DFT results

When Ti$_2$NbZn (I4/mmm) is calculated with HSE06 hybrid DFT, the DOS within ~0.4 eV of E$_F$ is 0.724 states/eV per atom.
When Zr2GaN (R-3m) is calculated with GGA-PBEsol, the DOS within ~0.4 eV of E$_F$ is 0.378 states/eV per atom, the G$_{VRH}$ is 83.18 GPa, the Young's modulus (Voigt–Reuss–Hill average) is 211.4 GPa, the single-crystal elastic constant C11 is 282.1 GPa, the single-crystal elastic constant C12 is 77.63 GPa and the single-crystal elastic constant C13 is 107.4 GPa.
When a neutral N vacancy (next to 1 Nb and 5 Zr) in Zr5NbCN5 (P4/mmm) (48-atom cell) is calculated with GGA-PBEsol, the DOS within ~0.4 eV of E$_F$ is 0.309 states/eV per atom.
We ran GGA-PBEsol on a Ta substitutional on Hf in HfFe$_4$Pt (F$\bar{4}$3m) (1 of 4 replaced) and found that its DOS within ~0.4 eV of E$_F$ is 0.968 states/eV per atom, its spin polarization near the Fermi level is -19.81 %, its total magnetization of the cell is 29.99 μB and its largest local magnetic moment (spin contribution) is 1.972 μB.
When Zr$_2$NiSi$_3$ (Fmmm) is calculated with GGA-PBEsol, the DOS within ~0.4 eV of E$_F$ is 0.283 states/eV per atom.
When a neutral Ag-on-Ga antisite (site 1 of 2) in Ag12Ga3Sn (P4/mmm) (32-atom cell) is calculated with GGA-PBEsol (remark: doubtful), the DOS within ~0.4 eV of E$_F$ is 0.333 states/eV per atom.
We ran r2SCAN meta-GGA on RuNiAl$_{12}$ (Amm2) and found that its DOS within ~0.4 eV of E$_F$ is 0.373 states/eV per atom.
We ran HSE06 hybrid DFT on a F substitutional on N in Ti$_4$N (Pm$\bar{3}$m) (25% F substitution) and found that its DOS within ~0.4 eV of E$_F$ is 0.559 states/eV per atom.
We ran optB88-vdW on a Sn substitutional on Al (site 3 of 3) in Ca$_2$MgAu$_3$Al$_4$ (C222) (1 of 12 replaced) and found that its DOS within ~0.4 eV of E$_F$ is 0.496 states/eV per atom.
When a neutral Au vacancy (next to 1 Au, 1 In and 6 Sn) in PdAu3In3Sn3 (P3m1) (30-atom cell) is calculated with r2SCAN+rVV10, the DOS within ~0.4 eV of E$_F$ is 0.335 states/eV per atom.
We ran r2SCAN meta-GGA on a Cr substitutional on Mn in MnFe$_7$ (I4/mmm) (1 of 4 replaced) (remark: doubtful) and found that its DOS within ~0.4 eV of E$_F$ is 0.540 states/eV per atom, its spin polarization near the Fermi level is -9.99 %, its total magnetization of the cell is 65.02 μB and its largest local magnetic moment (spin contribution) is 2.862 μB.
We ran GGA-PBEsol on TaNi$_5$ (P2/m) and found that its DOS within ~0.4 eV of E$_F$ is 0.900 states/eV per atom, its G$_{VRH}$ is 101.8 GPa, its Young's modulus (Voigt–Reuss–Hill average) is 267.1 GPa, its Hill-averaged Poisson ratio is 0.312, its polycrystalline longitudinal sound velocity is 5.689 km/s and its polycrystalline transverse sound velocity is 2.972 km/s.
We ran r2SCAN meta-GGA on Ag$_3$Br$_2$Cl$_3$ (Cm) and found that its DOS within ~0.4 eV of E$_F$ is 0.396 states/eV per atom and its energy of mixing ΔE$_{mix}$ (reference states: Ag$_3$Cl$_5$ and Ag$_3$Br$_5$, both in space group C2/m) is 0.030 meV/atom.
When an Ag substitutional on Ni (site 3 of 3) in Ca$_2$IrNi$_4$Sb$_3$ (C222) (1 of 12 replaced) is calculated with WC, the DOS within ~0.4 eV of E$_F$ is 0.796 states/eV per atom.
We ran GGA-PBEsol on a Se substitutional on S (next to 6 Hf) in HfZrCS (P$\bar{6}$m2) (1 of 8 replaced) and found that its DOS within ~0.4 eV of E$_F$ is 0.210 states/eV per atom.
When a Na substitutional on Ca in CaGa$_4$ (I4/mmm) (1 of 9 replaced) is calculated with r2SCAN meta-GGA (remark: doubtful), the DOS within ~0.4 eV of E$_F$ is 0.229 states/eV per atom.
When a Ga substitutional on Au in δ-AuSn (25% Ga substitution) is calculated with HSE06 hybrid DFT, the DOS within ~0.4 eV of E$_F$ is 0.336 states/eV per atom.
We ran r2SCAN+D4 on La$_4$AgAl (P4/mmm) and found that its DOS within ~0.4 eV of E$_F$ is 1.141 states/eV per atom.
We ran r2SCAN meta-GGA on a N substitutional on Cl (site 2 of 4) in Sc$_5$CCl$_8$ (C2/m) (1 of 16 replaced) and found that its DOS within ~0.4 eV of E$_F$ is 0.361 states/eV per atom.
We ran MS-B86bl on a neutral H interstitial in ZrTa$_2$NbN$_4$ (P$\bar{6}$m2) (32-site supercell) and found that its DOS within ~0.4 eV of E$_F$ is 0.236 states/eV per atom.
We ran DFT-LDA on a Co substitutional on Au in NbAu$_2$ (P6/mmm) (1 of 18 replaced) and found that its DOS within ~0.4 eV of E$_F$ is 0.401 states/eV per atom.
We ran optB88-vdW on a neutral Ti self-interstitial in Ti$_5$Te$_8$ (C2/m) (26-site supercell) and found that its DOS within ~0.4 eV of E$_F$ is 0.975 states/eV per atom.
We ran r2SCAN meta-GGA on a neutral vacancy on the Cs sublattice in CsGaP (Immm) (30-site supercell) and found that its DOS within ~0.4 eV of E$_F$ is 0.208 states/eV per atom.
When La$_4$Ni$_3$Sb$_8$ (Fmm2) is calculated with HSE06 hybrid DFT, the DOS within ~0.4 eV of E$_F$ is 0.397 states/eV per atom.